Computed values

When interstitial F at the L1_2 Al3Sc Σ5 (210)[001] symmetric tilt grain boundary (0.89 solute atoms per nm²) is calculated with DFT-PBEsol (remark: not checked against measurements), the most-stable-site segregation energy, bulk Al3Sc same-site reference, negative when bound is -1.13 eV.